DFT results

## CaNi₃Cu₂ (space group P6/mmm), Au replacing Ni (Au_{Ni}), 1 out of 18
r²SCAN results
cell parameter a: 4.930 angstrom
lattice constant c: 3.966 angstrom
mean dopant-site bond length (CN = 8): 2.570 angstrom
change in cell volume per atom: 1.813 %

## Ti₃C₂O (space group C2/m), (010) facet, t_film = 13.6 Å
r²SCAN+D3(BJ)-ATM results
surface energy γ: 2.9 J m⁻²